{"compound": "Mo₃TaS₅Te₃", "space_group": "Pm", "system": "biaxially strained by -1.2% in the (001) plane", "method": "r2SCAN+rVV10", "calculated band-gap energy [eV]": 0.0}